r²SCAN+D3(BJ)-ATM gives neutral v_Al (site 1 of 3) in monoclinic Ti3CuAl2 in P2/m, monoclinic (supercell size: 24 atoms, reference: pure elements) a defect formation energy of 3.13 eV.
PET-OMAD-S (machine-learned potential) predicts that neutral v_Sn (next to 1 Ge and 3 Si) in monoclinic Si3Ge2Sn in Pm, monoclinic (supercell size: 24 atoms, reference: pure elements) has a defect formation energy of 1.39 eV.
MACE-MPA-0 (machine-learned potential) predicts that neutral Ni_i in orthorhombic TaNiTe2 in Pmna, orthorhombic (supercell size: 32 atoms, reference: pure elements) (remark: doubtful: it includes the strain energy of another functional's geometry) has a defect formation energy of 0.55 eV.
r²SCAN+D3(BJ)-ATM gives neutral v_P in orthorhombic Ga3PAs2 in C222, orthorhombic (supercell size: 24 atoms, reference: pure elements) a defect formation energy of 3.76 eV.
GGA-PBEsol gives neutral v_Al (next to 6 Al, 3 Cu and 3 Ti) in trigonal Ti2CuAl in P3m1, trigonal (supercell size: 32 atoms, reference: pure elements) a defect formation energy of 2.34 eV.
r²SCAN gives a neutral Sb vacancy (site 5 of 6) in Ga7AlAs2Sb6 in Pm (32-atom cell, from the pure elements) a defect formation energy of 2.94 eV.
LDA predicts that a neutral Te-on-S antisite (site 2 of 2) in In6TeS2Se3 in Cm (36-atom cell, from the pure elements) (remark: doubtful: it includes the strain energy of another functional's geometry) has a defect formation energy of 0.58 eV.
PET-OMAD-S+D3(BJ) (machine-learned potential) gives a neutral Cd vacancy (site 4 of 8) in Cd8Se5Te3 in Pm (32-atom cell, from the pure elements) a defect formation energy of 2.39 eV.